First-principles data

Rb3P7 (trirubidium heptaphosphide) (space group P4_1) by HSE06 -> magnetic moment 0.00 μB/atom
Cu5 Li1 Si2 (space group P4/mmm) by PBEsol -> magnetic moment 0.00 μB/atom
C2 P1 S2 Ta5 (space group P3m1) by r²SCAN -> magnetic moment 0.00 μB/atom
As1 N1 V3 (space group Cmcm) by r²SCAN+rVV10 -> magnetic moment 0.00 μB/atom
Hf2Zr3N (space group R-3m) by r²SCAN -> magnetic moment 0.00 μB/atom
Ag1 C4 Li3 (space group R32) by r²SCAN -> magnetic moment 0.00 μB/atom
FeCoPt2 (space group Pmmn) by r²SCAN+rVV10 -> magnetic moment 1.45 μB/atom
CsZn2(BO3)F2 (cesium zinc borate fluoride) (space group R32) by r²SCAN -> magnetic moment 0.00 μB/atom
Li1 P3 Rh6 Si1 (space group P-6m2) by r²SCAN -> magnetic moment 0.00 μB/atom
Be2 Ta2 Ti1 (space group P4/mbm) by r²SCAN -> magnetic moment 0.00 μB/atom
Be2 N5 Ti1 U2 (space group C2/m) by r²SCAN -> magnetic moment 0.43 μB/atom
H1 La3 O5 Sb1 (space group R3m) by r²SCAN -> magnetic moment 0.00 μB/atom